Crystal & System & Theory & Remark & Al Bader charge (ground state) [e] & Bader charge on Al in the core-hole state, including the charge of the hole [e] \\
\hline
clean amorphous Al$_2$O$_3$ surface & surface Al atom (bonded to 3 O, and to F of the adsorbate; 0.6 Å below the adsorbate-free surface's top heavy atom) beside reacted HF (split into F (on Al) and H (on O)), coverage 0.90 per nm² & r²SCAN on r²SCAN+rVV10 geometries & one small patch, and a learned potential made the glass; other products may be lower & 2.49 & 3.00 \\